Relaxed structures from a DFT study of CH3 adsorbed on Al-terminated Al3Ti(110) precovered with 8.6 Br per nm²

They can include metastable forms and reference structures, such as a clean host or a free molecule. Learned potentials proposed many of the starting structures, and made any amorphous part.

A slab (Al66Br12CH3Ti18), relaxed in rev-vdW-DF2 with the first 48 atoms held:
100
Lattice="10.842 0 0 -2.7105 12.9145 0 0 0 25" pbc="T T F"
Al 1.355 2.152 6
Al 4.066 2.152 6
Al 6.776 2.152 6
Al 9.487 2.152 6
Al -1.355 6.457 6
Al 1.355 6.457 6
Al 4.066 6.457 6
Al 6.776 6.457 6
Al -1.355 10.762 6
Al 1.355 10.762 6
Al 4.066 10.762 6
Al 6.776 10.762 6
Al 0 0 7.355
Ti 2.711 0 7.355
Al 5.421 0 7.355
Ti 8.132 0 7.355
Ti 0 4.305 7.355
Al 2.71 4.305 7.355
Ti 5.421 4.305 7.355
Al 8.132 4.305 7.355
Al 0 8.61 7.355
Ti 2.711 8.61 7.355
Al 5.421 8.61 7.355
Ti 8.131 8.61 7.355
Al 1.355 2.152 8.71
Al 4.066 2.152 8.71
Al 6.776 2.152 8.71
Al 9.487 2.152 8.71
Al -1.355 6.457 8.71
Al 1.355 6.457 8.71
Al 4.066 6.457 8.71
Al 6.776 6.457 8.71
Al -1.355 10.762 8.71
Al 1.355 10.762 8.71
Al 4.066 10.762 8.71
Al 6.776 10.762 8.71
Ti 0 0 10.066
Al 2.711 0 10.066
Ti 5.421 0 10.066
Al 8.132 0 10.066
Al 0 4.305 10.066
Ti 2.71 4.305 10.066
Al 5.421 4.305 10.066
Ti 8.132 4.305 10.066
Ti 0 8.61 10.066
Al 2.711 8.61 10.066
Ti 5.421 8.61 10.066
Al 8.131 8.61 10.066
Al 1.368 2.126 11.356
Al 4.065 2.152 11.391
Al 6.761 2.178 11.355
Al 9.486 2.152 11.416
Al 6.766 6.445 11.418
Al 4.096 6.452 11.378
Al -1.346 10.776 11.418
Al 1.325 10.769 11.377
Al 9.464 6.435 11.52
Al 1.374 6.459 11.502
Al 4.047 10.763 11.503
Al 6.798 10.785 11.518
Ti 8.116 0.051 12.705
Ti 0.012 4.253 12.699
Ti 2.718 0.008 12.796
Al 5.413 0.117 12.757
Al 2.716 4.19 12.758
Ti 5.409 4.297 12.796
Ti 8.132 8.61 12.803
Al -0.004 0.141 12.872
Al 8.133 4.167 12.878
Al 0.013 8.644 12.855
Ti 2.712 8.613 12.887
Al 5.41 8.583 12.856
Al 3.748 6.45 13.929
Al 1.677 10.776 13.93
Al 6.781 2.079 14.052
Al 1.344 2.231 14.056
Al 7.052 6.382 14.064
Al -1.644 10.838 14.063
Al 4.06 2.152 14.18
Al 9.482 2.155 14.275
Br 0.169 5.49 14.914
Al -1.555 7.638 14.934
Al 6.985 9.557 14.947
Br 5.266 11.75 14.93
Al 1.633 7.669 15.214
Al 3.808 9.573 15.199
Br 0.278 12.044 15.449
Br 5.12 5.162 15.453
Br 5.752 1.668 16.234
Br 2.322 2.628 16.249
C 9.552 2.132 16.283
Br 8.122 6.035 16.446
Br 8.136 11.145 16.473
H 10.187 1.297 16.619
H 8.554 1.996 16.726
H 9.979 3.073 16.662
Br -0.215 8.623 16.697
Br 5.627 8.58 16.697
Br 2.847 10.545 17.145
Br 2.571 6.679 17.16

A slab (Al66Br12CH3Ti18), relaxed in rev-vdW-DF2 with the first 48 atoms held:
100
Lattice="10.842 0 0 -2.7105 12.9145 0 0 0 25" pbc="T T F"
Al 1.355 2.152 6
Al 4.066 2.152 6
Al 6.776 2.152 6
Al 9.487 2.152 6
Al -1.355 6.457 6
Al 1.355 6.457 6
Al 4.066 6.457 6
Al 6.776 6.457 6
Al -1.355 10.762 6
Al 1.355 10.762 6
Al 4.066 10.762 6
Al 6.776 10.762 6
Al 0 0 7.355
Ti 2.711 0 7.355
Al 5.421 0 7.355
Ti 8.132 0 7.355
Ti 0 4.305 7.355
Al 2.71 4.305 7.355
Ti 5.421 4.305 7.355
Al 8.132 4.305 7.355
Al 0 8.61 7.355
Ti 2.711 8.61 7.355
Al 5.421 8.61 7.355
Ti 8.131 8.61 7.355
Al 1.355 2.152 8.71
Al 4.066 2.152 8.71
Al 6.776 2.152 8.71
Al 9.487 2.152 8.71
Al -1.355 6.457 8.71
Al 1.355 6.457 8.71
Al 4.066 6.457 8.71
Al 6.776 6.457 8.71
Al -1.355 10.762 8.71
Al 1.355 10.762 8.71
Al 4.066 10.762 8.71
Al 6.776 10.762 8.71
Ti 0 0 10.066
Al 2.711 0 10.066
Ti 5.421 0 10.066
Al 8.132 0 10.066
Al 0 4.305 10.066
Ti 2.71 4.305 10.066
Al 5.421 4.305 10.066
Ti 8.132 4.305 10.066
Ti 0 8.61 10.066
Al 2.711 8.61 10.066
Ti 5.421 8.61 10.066
Al 8.131 8.61 10.066
Al 1.38 2.109 11.361
Al 9.466 2.145 11.419
Al 6.744 2.205 11.357
Al 4.075 6.476 11.381
Al 6.798 6.465 11.386
Al 1.321 10.749 11.365
Al -1.342 10.754 11.362
Al 4.062 2.166 11.519
Al 1.369 6.438 11.523
Al 9.487 6.432 11.529
Al 4.028 10.787 11.502
Al 6.803 10.8 11.52
Ti 0.04 4.192 12.688
Ti 8.104 0.033 12.751
Al 5.401 0.13 12.837
Al 8.145 4.232 12.833
Al 2.732 4.277 12.815
Ti 5.437 4.378 12.764
Al -0.014 8.624 12.838
Ti 2.708 8.59 12.816
Ti 8.115 8.608 12.814
Ti 0.022 12.911 12.824
Al -0.008 0.17 12.884
Al 5.416 8.699 12.868
Al -1.694 10.794 13.901
Al 1.697 10.757 13.899
Al 6.867 2.091 13.953
Al 1.455 2.217 14.066
Al 3.978 6.428 14.06
Al 6.787 6.455 14.063
Al 9.509 2.197 14.297
Br 0.015 5.39 14.921
Al 9.206 7.433 14.888
Al 1.569 7.521 14.97
Br 5.258 11.632 15.005
Al 3.867 1.197 15.102
Al 7.084 9.581 15.114
Al 3.755 9.434 15.154
Br 5.28 3.432 15.272
Br 0.005 11.486 15.56
C 9.3 2.139 16.295
Br 7.786 5.772 16.296
Br 3.042 5.978 16.392
Br 1.971 2.238 16.498
H 8.247 2.165 16.616
Br 5.569 8.331 16.569
H 9.734 1.195 16.664
Br -0.165 8.139 16.746
H 9.825 2.981 16.771
Br 5.228 0.506 16.883
Br 7.954 10.803 16.98
Br 2.718 9.918 17.218

A slab (Al66Br12CH3Ti18), relaxed in rev-vdW-DF2 with the first 48 atoms held:
100
Lattice="10.842 0 0 -2.7105 12.9145 0 0 0 25" pbc="T T F"
Al 1.355 2.152 6
Al 4.066 2.152 6
Al 6.776 2.152 6
Al 9.487 2.152 6
Al -1.355 6.457 6
Al 1.355 6.457 6
Al 4.066 6.457 6
Al 6.776 6.457 6
Al -1.355 10.762 6
Al 1.355 10.762 6
Al 4.066 10.762 6
Al 6.776 10.762 6
Al 0 0 7.355
Ti 2.711 0 7.355
Al 5.421 0 7.355
Ti 8.132 0 7.355
Ti 0 4.305 7.355
Al 2.71 4.305 7.355
Ti 5.421 4.305 7.355
Al 8.132 4.305 7.355
Al 0 8.61 7.355
Ti 2.711 8.61 7.355
Al 5.421 8.61 7.355
Ti 8.131 8.61 7.355
Al 1.355 2.152 8.71
Al 4.066 2.152 8.71
Al 6.776 2.152 8.71
Al 9.487 2.152 8.71
Al -1.355 6.457 8.71
Al 1.355 6.457 8.71
Al 4.066 6.457 8.71
Al 6.776 6.457 8.71
Al -1.355 10.762 8.71
Al 1.355 10.762 8.71
Al 4.066 10.762 8.71
Al 6.776 10.762 8.71
Ti 0 0 10.066
Al 2.711 0 10.066
Ti 5.421 0 10.066
Al 8.132 0 10.066
Al 0 4.305 10.066
Ti 2.71 4.305 10.066
Al 5.421 4.305 10.066
Ti 8.132 4.305 10.066
Ti 0 8.61 10.066
Al 2.711 8.61 10.066
Ti 5.421 8.61 10.066
Al 8.131 8.61 10.066
Al 6.759 6.47 11.337
Al 4.084 2.156 11.359
Al 9.493 2.157 11.424
Al 1.37 6.486 11.355
Al -1.367 10.706 11.416
Al 1.334 10.739 11.381
Al 4.062 10.771 11.392
Al -1.337 6.46 11.471
Al 4.047 6.481 11.476
Al 6.757 10.749 11.519
Al 1.374 2.155 11.585
Al 6.804 2.172 11.55
Ti 5.359 4.386 12.734
Ti 8.124 8.573 12.736
Ti 0.003 4.309 12.817
Al 2.689 4.379 12.808
Al -0.015 8.628 12.845
Ti 2.696 8.638 12.758
Al 5.405 8.56 12.795
Ti 0.017 12.871 12.761
Ti 5.447 12.893 12.797
Al 5.435 0.05 12.882
Al 8.142 4.426 12.88
Al 8.132 12.846 12.869
Al 3.832 2.197 13.883
Al 1.187 6.414 13.914
Al 6.738 6.499 14
Al 9.496 2.239 14.095
Al 4.201 10.696 14.071
Al 1.503 10.834 14.088
Al -1.161 10.874 14.149
Al 9.437 6.487 14.347
Al 4.291 5.674 14.861
Al 6.55 11.914 15.038
Al 7.042 0.829 15.074
Br 5.692 3.115 15.094
Br 7.883 9.585 15.145
Br 2.745 7.684 15.331
Br 2.305 1.221 15.416
Al 0.868 3.767 15.379
Br 0.346 10.383 16.231
C -1.26 6.689 16.337
Br 8.505 2.376 16.374
Br 6.11 6.605 16.417
Br 4.823 10.194 16.37
Br 3.123 4.599 16.657
H -0.217 6.82 16.668
H 9.005 7.55 16.703
Br 5.641 0.175 16.831
H 9.198 5.778 16.821
Br 7.739 12.454 16.972
Br 0.264 3.635 17.652

A slab (Al66Br12CH3Ti18), relaxed in rev-vdW-DF2 with the first 48 atoms held:
100
Lattice="10.842 0 0 -2.7105 12.9145 0 0 0 25" pbc="T T F"
Al 1.355 2.152 6
Al 4.066 2.152 6
Al 6.776 2.152 6
Al 9.487 2.152 6
Al -1.355 6.457 6
Al 1.355 6.457 6
Al 4.066 6.457 6
Al 6.776 6.457 6
Al -1.355 10.762 6
Al 1.355 10.762 6
Al 4.066 10.762 6
Al 6.776 10.762 6
Al 0 0 7.355
Ti 2.711 0 7.355
Al 5.421 0 7.355
Ti 8.132 0 7.355
Ti 0 4.305 7.355
Al 2.71 4.305 7.355
Ti 5.421 4.305 7.355
Al 8.132 4.305 7.355
Al 0 8.61 7.355
Ti 2.711 8.61 7.355
Al 5.421 8.61 7.355
Ti 8.131 8.61 7.355
Al 1.355 2.152 8.71
Al 4.066 2.152 8.71
Al 6.776 2.152 8.71
Al 9.487 2.152 8.71
Al -1.355 6.457 8.71
Al 1.355 6.457 8.71
Al 4.066 6.457 8.71
Al 6.776 6.457 8.71
Al -1.355 10.762 8.71
Al 1.355 10.762 8.71
Al 4.066 10.762 8.71
Al 6.776 10.762 8.71
Ti 0 0 10.066
Al 2.711 0 10.066
Ti 5.421 0 10.066
Al 8.132 0 10.066
Al 0 4.305 10.066
Ti 2.71 4.305 10.066
Al 5.421 4.305 10.066
Ti 8.132 4.305 10.066
Ti 0 8.61 10.066
Al 2.711 8.61 10.066
Ti 5.421 8.61 10.066
Al 8.131 8.61 10.066
Al 1.387 2.156 11.377
Al 4.099 2.189 11.423
Al 9.504 2.151 11.388
Al 1.332 6.432 11.36
Al 4.054 6.463 11.4
Al 6.795 6.46 11.351
Al -1.388 10.744 11.357
Al 1.328 10.731 11.444
Al 4.061 10.772 11.429
Al 6.798 2.175 11.503
Al -1.337 6.442 11.493
Al 6.756 10.758 11.557
Ti 5.439 4.344 12.726
Ti 2.721 0.038 12.8
Ti 8.151 0.083 12.794
Ti 0.02 4.282 12.75
Al 2.728 4.257 12.836
Al 8.155 4.347 12.794
Ti 8.2 8.538 12.775
Al 0.019 8.56 12.843
Ti 2.736 8.584 12.815
Al 0.006 0 12.888
Al 5.449 0.061 12.921
Al 5.428 8.528 12.886
Al 1.528 6.455 13.94
Al -1.234 10.75 13.913
Al 6.87 6.415 14.019
Al 1.233 2.166 14.08
Al 9.383 2.263 14.078
Al 1.605 10.829 14.078
Al 4.336 10.881 14.102
Al 3.894 2.063 14.162
Al 4.162 6.366 14.155
Al 7 1.095 15.01
Br 7.718 9.845 15.111
Br 5.662 3.367 15.179
Al 9.207 7.44 15.193
Al 6.536 12.262 15.176
Br -0.094 5.352 15.349
Br 2.049 8.896 15.523
Br -0.018 11.84 15.767
Br 2.298 2.487 16.27
Br 8.799 2.695 16.411
Br 3.596 6.062 16.437
Br 7.269 6.247 16.427
Br 4.844 10.384 16.417
H 0.108 0.453 16.834
Br 5.823 0.454 16.931
C 7.448 12.606 16.901
Br -0.836 8.292 17.225
H 7.887 11.677 17.295
H 9.413 0.047 17.627

A slab (Al66Br12CH3Ti18), relaxed in rev-vdW-DF2 with the first 48 atoms held:
100
Lattice="10.842 0 0 -2.7105 12.9145 0 0 0 25" pbc="T T F"
Al 1.355 2.152 6
Al 4.066 2.152 6
Al 6.776 2.152 6
Al 9.487 2.152 6
Al -1.355 6.457 6
Al 1.355 6.457 6
Al 4.066 6.457 6
Al 6.776 6.457 6
Al -1.355 10.762 6
Al 1.355 10.762 6
Al 4.066 10.762 6
Al 6.776 10.762 6
Al 0 0 7.355
Ti 2.711 0 7.355
Al 5.421 0 7.355
Ti 8.132 0 7.355
Ti 0 4.305 7.355
Al 2.71 4.305 7.355
Ti 5.421 4.305 7.355
Al 8.132 4.305 7.355
Al 0 8.61 7.355
Ti 2.711 8.61 7.355
Al 5.421 8.61 7.355
Ti 8.131 8.61 7.355
Al 1.355 2.152 8.71
Al 4.066 2.152 8.71
Al 6.776 2.152 8.71
Al 9.487 2.152 8.71
Al -1.355 6.457 8.71
Al 1.355 6.457 8.71
Al 4.066 6.457 8.71
Al 6.776 6.457 8.71
Al -1.355 10.762 8.71
Al 1.355 10.762 8.71
Al 4.066 10.762 8.71
Al 6.776 10.762 8.71
Ti 0 0 10.066
Al 2.711 0 10.066
Ti 5.421 0 10.066
Al 8.132 0 10.066
Al 0 4.305 10.066
Ti 2.71 4.305 10.066
Al 5.421 4.305 10.066
Ti 8.132 4.305 10.066
Ti 0 8.61 10.066
Al 2.711 8.61 10.066
Ti 5.421 8.61 10.066
Al 8.131 8.61 10.066
Al 4.072 2.161 11.345
Al 9.463 2.166 11.393
Al -1.331 6.456 11.374
Al 4.042 6.481 11.382
Al 6.766 6.471 11.39
Al -1.358 10.715 11.41
Al 1.362 10.741 11.382
Al 4.095 10.76 11.387
Al 1.337 2.138 11.517
Al 6.772 10.749 11.54
Al 6.771 2.184 11.555
Al 1.371 6.471 11.57
Ti 5.394 4.365 12.723
Ti 0.033 12.91 12.741
Ti 8.162 0.037 12.806
Al 2.709 4.196 12.763
Ti 0.01 4.304 12.776
Al 5.407 8.539 12.842
Ti 2.725 8.628 12.841
Ti 8.161 8.567 12.753
Al -0.009 8.681 12.813
Al 5.465 0.031 12.877
Al 8.147 4.413 12.855
Al 8.132 12.876 12.869
Al 4.135 2.13 13.877
Al 4.221 10.82 14.049
Al 9.394 2.209 14.054
Al 4.012 6.293 14.053
Al -1.322 6.484 14.07
Al -1.199 10.898 14.116
Al 1.475 10.871 14.067
Al 6.746 6.475 14.15
Al 1.351 5.989 14.561
Al 7.042 1.012 15.076
Al 0.829 3.248 15.072
Al 6.537 11.981 15.057
Br 7.924 9.578 15.176
Br 2.413 1.208 15.298
Br 5.588 3.377 15.267
Br 2.41 8.346 15.39
H 3.203 4.465 15.929
C 3.019 5.544 15.854
H 3.958 6.047 16.193
Br 0.251 10.758 16.229
Br 4.893 10.335 16.348
Br 8.559 2.629 16.376
Br -0.555 6.727 16.361
Br 6.535 6.593 16.514
H 2.348 5.823 16.688
Br 5.718 0.325 16.873
Br 7.77 12.599 16.93
Br 0.929 3.451 17.397

A slab (Al66Br12Ti18), relaxed in rev-vdW-DF2 with the first 48 atoms held:
96
Lattice="10.842 0 0 -2.7105 12.9145 0 0 0 25" pbc="T T F"
Al 1.355 2.152 6
Al 4.066 2.152 6
Al 6.776 2.152 6
Al 9.487 2.152 6
Al -1.355 6.457 6
Al 1.355 6.457 6
Al 4.066 6.457 6
Al 6.776 6.457 6
Al -1.355 10.762 6
Al 1.355 10.762 6
Al 4.066 10.762 6
Al 6.776 10.762 6
Al 0 0 7.355
Ti 2.711 0 7.355
Al 5.421 0 7.355
Ti 8.132 0 7.355
Ti 0 4.305 7.355
Al 2.71 4.305 7.355
Ti 5.421 4.305 7.355
Al 8.132 4.305 7.355
Al 0 8.61 7.355
Ti 2.711 8.61 7.355
Al 5.421 8.61 7.355
Ti 8.131 8.61 7.355
Al 1.355 2.152 8.71
Al 4.066 2.152 8.71
Al 6.776 2.152 8.71
Al 9.487 2.152 8.71
Al -1.355 6.457 8.71
Al 1.355 6.457 8.71
Al 4.066 6.457 8.71
Al 6.776 6.457 8.71
Al -1.355 10.762 8.71
Al 1.355 10.762 8.71
Al 4.066 10.762 8.71
Al 6.776 10.762 8.71
Ti 0 0 10.066
Al 2.711 0 10.066
Ti 5.421 0 10.066
Al 8.132 0 10.066
Al 0 4.305 10.066
Ti 2.71 4.305 10.066
Al 5.421 4.305 10.066
Ti 8.132 4.305 10.066
Ti 0 8.61 10.066
Al 2.711 8.61 10.066
Ti 5.421 8.61 10.066
Al 8.131 8.61 10.066
Al 1.374 2.102 11.383
Al 9.471 2.144 11.357
Al 6.756 2.209 11.402
Al 4.07 6.473 11.381
Al 6.793 6.471 11.386
Al 1.321 10.749 11.363
Al -1.345 10.753 11.368
Al 4.063 2.162 11.504
Al 1.369 6.432 11.526
Al 9.487 6.437 11.525
Al 4.028 10.794 11.514
Al 6.795 10.792 11.518
Ti 0.021 4.186 12.697
Ti 2.741 0.001 12.831
Ti 8.127 0.044 12.772
Al 2.717 4.238 12.825
Al 8.123 4.274 12.812
Ti 5.429 4.372 12.774
Al -0.01 8.62 12.837
Ti 2.708 8.589 12.815
Ti 8.117 8.604 12.818
Al 0.02 0.078 12.852
Al 5.417 0.165 12.854
Al 5.416 8.69 12.868
Al -1.651 10.755 13.925
Al 1.709 10.768 13.89
Al 6.917 2.1 14.041
Al 9.522 2.166 14.001
Al 1.401 2.18 14.103
Al 3.966 6.421 14.053
Al 6.781 6.449 14.07
Br 0.011 5.401 14.928
Al 9.204 7.429 14.896
Al 1.564 7.523 14.968
Br 5.27 11.598 15.024
Al 3.836 1.193 15.119
Al 7.082 9.584 15.116
Al 3.748 9.428 15.161
Br 5.261 3.433 15.28
Br 0.027 11.467 15.58
Br 7.789 5.758 16.305
Br 3.039 5.971 16.387
Br 1.891 2.209 16.531
Br 5.57 8.31 16.558
Br -0.159 8.14 16.75
Br 5.201 0.516 16.903
Br 7.972 10.769 16.993
Br 2.733 9.914 17.235
